BiSbBr₆ [#149] by r²SCAN → ε_elec from r2SCAN 4.94
PbTiF₆ [#166] by r²SCAN → ε_elec from r2SCAN 3.08